Calculated properties

Within r2SCAN meta-GGA, melt-quenched amorphous Ge23As18Te18Se41 (at.%) (remark: a learned potential made the glass) is found to have a static dielectric constant of 11.9.
Within r2SCAN meta-GGA, melt-quenched amorphous Hf0.57Zr0.43O1.455N0.364 (remark: a learned potential made the glass) is found to have a static dielectric constant of 23.5.
Within a learned potential, amorphous Si15Se57.8Te27.2 is found to have a density (d) of 4.192 g cm⁻³, an atomic number density of 29.85 atoms/nm³ and a mean coordination number of 2.342.
melt-quenched amorphous Mo58Si12B6N24 (at.%) was studied in r2SCAN meta-GGA (remark: a learned potential made the glass), where its mass per unit volume equals 8.152 g cm⁻³, its mean coordination number equals 10.0, its mean nearest-neighbour bond distance equals 2.612 Å and its formation energy equals -0.163 eV per atom.